First-principles data

a free-standing (110) film of 2 cation layers cut from tetragonal (P42/nmc) Hf0.5Zr0.5O2 (indexed on a 3.6 × 3.6 × 5.2 Å cell, Hf and Zr in alternate planes, with 2 × (O replaced by 2 F) on each face per 26 Å² cell) was studied in HSE06 on r²SCAN+rVV10 geometries (remark: not checked against measurements; the film left that phase as it relaxed, and what it became depends on the search), where its excess energy per surface area (mean of both faces, relative to the crystal and free HF and H2O at 0 K) equals -1.517 J/m², its energy relative to the bulk monoclinic (P21/c) phase and free HF and H2O at 0 K equals -1117.1 meV per cation and its magnitude of the difference between its faces' vacuum levels equals 0.00 eV.
a free-standing (001) film of 6 cation layers cut from tetragonal (P42/nmc) HfO2 (indexed on a 3.6 × 3.6 × 5.2 Å cell, with 1 HF taken up on each face per 25 Å² cell) was studied in r²SCAN+rVV10 (remark: not checked against measurements; the film left that phase as it relaxed, and what it became depends on the search), where its excess energy per surface area (mean of both faces, relative to the crystal and free HF at 0 K) equals -0.042 J/m², its energy relative to the bulk monoclinic (P21/c) phase and free HF at 0 K equals 116.7 meV per cation and its energy change from the bare film (per HF taken up, negative if favorable) equals -2.882 eV.
Within one-shot HSE06 on r²SCAN+rVV10 orbitals and geometries, an isolated slab with 4 metal-atom layers built from bulk ferroelectric Pca21 ZrO$_{2}$ in the (111) orientation (polar axis c, bare) (remark: not checked against measurements; includes the effect of the field from its faces' net charge) is found to have an excess energy per surface area (mean of both faces, relative to the crystal) of 1.219 J/m² and an energy relative to the bulk monoclinic (P21/c) phase of 497.5 meV per cation.